First-principles data

Within PBEsol ΔSCF on r2SCAN+rVV10 geometries, a Sb atom (in C6H18SbSi2Zn; bonded to Zn and 2 Si) of the adsorbed product of the step O-ZnCl* + Sb(SiMe3)3 → O-Zn(Sb(SiMe3)2)* + SiMe3Cl (earlier: ZnCl2 binds at O-H and loses Cl as HCl) on OH-terminated α-cristobalite SiO<sub>2</sub>(101) bearing 4.9 single Si–OH groups per square nanometer (adsorbate coverage of 0.61 per nm²) (remark: not checked against measurements; the product may have lower forms) is found to have a core-level Sb 3d5/2 binding-energy shift (relative to Sb bonded to 3 Si in gaseous Sb(SiMe3)3) of 0.27 eV.